Simulation summary

| Compound | System | Method | Remark | Result |
|---|---|---|---|---|
| Al-terminated Al$_{3}$Ti(110) with one Ti atom 4.0 Å below the surface replaced by B | B relaxes off the site | r2SCAN+rVV10 on rescaled rev-vdW-DF2 geometries | the same calculation in rev-vdW-DF2 missed its lab check on pure metals | B-on-Ti defect formation energy E$_{f}$ (chemical potentials: gas-phase BH$_{3}$ − 3/2 H$_{2}$ for B, elemental solid for Ti) 2.51 eV |
| one molybdenum atom incorporated on the tungsten sublattice of tetragonal WSi$_{2}$ at 1.2 Å below the silicon-terminated (112) face | - | rev-vdW-DF2 | this method missed its lab check on pure metals | substitutional energy of Mo at the W site (μ_Mo and μ_W from the pure solids) -0.50 eV; segregation energy relative to the equivalent site 5.1 Å below the surface (negative if this site is favored) -0.02 eV |
| P-doped stepped Rh(211) (one dopant atom on the Rh site 4.5 Å below the surface) | - | RPBE on rescaled rev-vdW-DF2 geometries | the same calculation in rev-vdW-DF2 missed its lab check on pure metals | P-on-Rh defect formation energy E$_{f}$ (chemical potentials: gas-phase PH$_{3}$ − 3/2 H$_{2}$ for P, elemental solid for Rh) 0.12 eV |
| F in place of one Si atom 5.6 Å below the Si-terminated ZrSi2(021) surface | axes c < a < b | rev-vdW-DF2 | this method missed its lab check on pure metals | reaction energy for substituting F for Si, consuming HF(g) and yielding ½ H$_{2}$(g) and Si(s) 1.19 eV |
| single In-for-Al substitution in the terminating Al plane of RuAl(100) | - | BEEF-vdW on rescaled rev-vdW-DF2 geometries | the same calculation in rev-vdW-DF2 missed its lab check on pure metals | In-on-Al defect formation energy E$_{f}$ (chemical potentials: gas-phase InH$_{3}$ − 3/2 H$_{2}$ for In, elemental solid for Al) -1.27 eV; segregation energy relative to the equivalent site 5.8 Å below the surface (negative if this site is favored) -1.41 eV |
| one substitutional platinum atom on the molybdenum sublattice 4.6 Å beneath the Mo/Si-terminated (110) facet of tetragonal-phase MoSi$_{2}$ | - | rev-vdW-DF2 | this method missed its lab check on pure metals | substitutional energy of Pt at the Mo site (μ_Pt and μ_Mo from the pure solids) 1.80 eV |
| nickel replacing one host atom in the outermost plane of the copper (111) surface | - | r2SCAN+rVV10 on rescaled rev-vdW-DF2 geometries | the same calculation in rev-vdW-DF2 missed its lab check on pure metals | substitutional defect formation energy E$_{f}$ (μ_Ni from ferromagnetic bulk Ni, μ_Cu from bulk Cu) 0.24 eV; segregation energy relative to the equivalent site 4.1 Å below the surface (negative if this site is favored) 0.25 eV |
| Sn substituting for one W atom at a depth of 4.6 Å in W(100) | - | RPBE on rescaled rev-vdW-DF2 geometries | the same calculation in rev-vdW-DF2 missed its lab check on pure metals | substitution energy referenced to solid α-Sn and solid W 2.27 eV |
| substitutional I at the Ni site 4.0 Å below the Ni/Si-terminated NiSi(111) surface | axes b < a < c | BEEF-vdW on rescaled rev-vdW-DF2 geometries | the same calculation in rev-vdW-DF2 missed its lab check on pure metals; metastable, as a structure with a displaced host atom lies over 1 eV lower | ΔE$_{sub}$ for μ(I) = E(HI gas) − ½ E(H$_{2}$ gas) and μ(Ni) = E(FM solid Ni) 6.01 eV |
| fluorine replacing one host atom in the outermost plane of the aluminum (111) surface | F relaxes off the site | r2SCAN+rVV10 on rescaled rev-vdW-DF2 geometries | the same calculation in rev-vdW-DF2 missed its lab check on pure metals | reaction energy for substituting F for Al, consuming HF(g) and yielding ½ H$_{2}$(g) and Al(s) -1.36 eV; segregation energy relative to the equivalent site 4.7 Å below the surface (negative if this site is favored) -1.64 eV |
| Si-terminated TaSi$_{2}$(10$\bar{1}$2) with one Ta atom 3.3 Å below the surface replaced by As | - | rev-vdW-DF2 | this method missed its lab check on pure metals; metastable, as a structure with a displaced host atom lies lower | As-on-Ta defect formation energy E$_{f}$ (chemical potentials: gas-phase AsH$_{3}$ − 3/2 H$_{2}$ for As, elemental solid for Ta) 3.04 eV |
| Si-terminated NiSi$_{2}$(111) surface with one Si atom at 1.4 Å depth replaced by Ru | - | r2SCAN+rVV10 on rescaled rev-vdW-DF2 geometries | the same calculation in rev-vdW-DF2 missed its lab check on pure metals | substitutional energy of Ru at the Si site (μ_Ru and μ_Si from the pure solids) 0.84 eV; segregation energy relative to the equivalent site 4.6 Å below the surface (negative if this site is favored) 0.57 eV |
| N substituting for one Ru atom at a depth of 4.6 Å in Ru(10$\bar{1}$0) | N relaxes off the site | BEEF-vdW on rescaled rev-vdW-DF2 geometries | the same calculation in rev-vdW-DF2 missed its lab check on pure metals | N-on-Ru defect formation energy E$_{f}$ (chemical potentials: gas-phase NH$_{3}$ − 3/2 H$_{2}$ for N, elemental solid for Ru) 4.12 eV |
| Ti in place of one Si atom 0.6 Å below the Si-terminated C54-TiSi2(111) surface | axes a < b < c | BEEF-vdW on rescaled rev-vdW-DF2 geometries | the same calculation in rev-vdW-DF2 missed its lab check on pure metals; the clean surface is partly reconstructed | substitutional energy of Ti at the Si site (μ_Ti and μ_Si from the pure solids) 1.29 eV; segregation energy relative to the equivalent site 4.4 Å below the surface (negative if this site is favored) 0.49 eV |
| I in place of one Ti atom 4.2 Å below the Al-terminated γ-TiAl(110) surface | indices of the four-atom cell | r2SCAN+rVV10 on rescaled rev-vdW-DF2 geometries | the same calculation in rev-vdW-DF2 missed its lab check on pure metals; the slab may have a lower magnetic state | reaction energy for substituting I for Ti, consuming HI(g) and yielding ½ H$_{2}$(g) and Ti(s) 3.09 eV |
| Al-terminated Al$_{3}$Ta(110) surface with one Al atom at 4.0 Å depth replaced by Ga | - | r2SCAN+rVV10 on rescaled rev-vdW-DF2 geometries | the same calculation in rev-vdW-DF2 missed its lab check on pure metals | Ga-on-Al defect formation energy E$_{f}$ (chemical potentials: gas-phase GaH$_{3}$ − 3/2 H$_{2}$ for Ga, elemental solid for Al) -1.50 eV |